NbWS2Te2 in P-6m2
functional: rVV10
wavenumber of the lowest-lying optical phonon at the Brillouin zone centre (negative if imaginary): 25.31 cm⁻¹